Computed values

B2Al5As4Bi3 [R3m] (at 4 GPa) was studied in DFT (r2SCAN), where its average volume per atom equals 22.5 Å^3/atom.

rhombohedral PbTe₂Zn [R3m, #160] ((0001) biaxial strain, ε = +1%) was studied in r2SCAN+D3(BJ), where its computed VBM–CBM gap equals 0.90 eV.

tetragonal CCuMnSc₂ [P4/mmm, #123] was studied in SOGGA (remark: not the ground state), where its mean density of states in a window of roughly ±0.2 eV centred on E_F equals 0.923 states/eV per atom, its spin polarization near the Fermi level equals -49.53 %, its maximum atom-resolved spin moment equals 1.557 μB, its E_MCA/V (easy axis positive) equals -0.687 MJ/m³ and its orbital magnetic moment of the most magnetic element equals 0.023 μB.

orthorhombic InO₄W [Cmmm, #65] ([010] axis strained uniaxially by -1%) was studied in AM05, where its mean density of states in a window of roughly ±0.2 eV centred on E_F equals 0.213 states/eV per atom.